DFT results

Calculations on an O atom (bonded to 1 In and 3 Ga; 2.42 Å from the defect) at an O vacancy (charge +2; the missing O was bonded to 3 In and 1 Ga; nearest metals In at 2.3 Å, In at 2.3 Å, Ga at 2.5 Å, In at 2.9 Å and Ga at 3.6 Å) in amorphous indium-gallium oxide (1:2 In:Ga) with LAK on r²SCAN geometries (remark: such values missed their lab check; a learned potential made the glass; includes a lasting rearrangement of the glass) yield a quadrupole coupling C_Q of ¹⁷O of 2.16 MHz.

Calculations on cyclo[CH2CH2CH2CH2CH2CH2] adsorbed on Si/Ti-terminated C54-TiSi2(131) (axes a < b < c) with rev-vdW-DF2 (remark: this method missed its lab check on binding energies) yield a harmonic free energy of adsorption at 10 Pa (200 °C) of 0.35 eV, a harmonic free energy of adsorption at 10 Pa (300 °C) of 0.59 eV and a harmonic free energy of adsorption at 10 Pa (400 °C) of 0.82 eV.